Computed values

2H-aluminium nitride, Hf_Al, charge -1, spin 1, about Cs symmetry, nucleus: Al with 4 N at 1.81 to 1.90 Å, 3.24 Å from the atom with the most spin, mean of 2 alike by PBEsol on HSE06 geometries (remark: the ground state is unsure; the sign means little, as η is near 1) -> quadrupole coupling constant CQ(²⁷Al) 3.14 MHz
α-aluminium oxide [R-3c, no. 167], (C_O + Ca_Al) complex, charge 0, spin 1/2, about C1 symmetry, nucleus: Al with 6 O at 1.84 to 2.02 Å, 2.56 Å from the atom with the most spin by HSE06 (remark: this charge is never the stable one) -> quadrupole coupling constant CQ(²⁷Al) 1.99 MHz, asymmetry parameter of the electric-field-gradient (EFG) tensor 0.48, atomic spin population (Voronoi partitioning) 0.005 electrons, s-projected spin magnetization within the atom's PAW sphere 0.002 electrons, local p-channel spin population (PAW-sphere projection) 0.001 electrons, d-orbital spin population in the atom's PAW sphere 0.001 electrons